Task: estimate the TM result for the HfPd<sub>2</sub>Au(110) surface (P4/mmm) (4.8 Å slab) (remark: doubtful).
Answer: density of states within about 0.2 eV of the Fermi energy 0.471 states/eV per atom

Task: estimate the r²SCAN result for a phosphorus dopant on a germanium site in thortveitite-type scandium pyrogermanate (1 in every 6 substituted).
Answer: unit cell dimension a 6.571 Å, cell length b 8.646 Å, c 4.939 Å, ⟨d⟩ from the doped site to its 4 NNs 1.543 Å and lattice volume change on a per-atom basis -0.097 %

Task: estimate the MACE-MPA-0 (machine-learned potential) result for Zr<sub>4</sub>NiGa (I422) (remark: without LO-TO splitting).
Answer: maximum zone-center phonon frequency (no LO-TO splitting) 170 cm-1

Task: estimate the r²SCAN result for the RbNaO(100) surface (P4/nmm) (6.1 Å slab).
Answer: surface energy σ 0.50 J/m2

Q: What does r²SCAN give for neutral tin on the silver site (site 6 of 7) in AuAg<sub>12</sub>Sn<sub>3</sub> (Amm2) (supercell size: 32 atoms, reference: pure elements)?
A: The ΔE<sub>f</sub> is 0.28 eV.

Task: estimate the HSE06 result for the MnPt<sub>3</sub>Cu(001) surface (Cmcm) (7.7 Å slab) (remark: not the ground state).
Answer: calculated electronic band gap 0.00 eV

Task: estimate the r²SCAN result for neutral iridium on the calcium site (15-fold site) in Ca<sub>3</sub>Ir<sub>2</sub>Si<sub>4</sub> (C2/m) (supercell size: 27 atoms, reference: pure elements).
Answer: ΔE<sub>f</sub> 2.20 eV

Q: What does SCAN+rVV10 give for a (110) film of Pb3S2I2 (about 12 Å thick (on the ordered crystal's own axes), with Sn for the outermost Pb)?
A: The ionisation energy is 5.81 eV.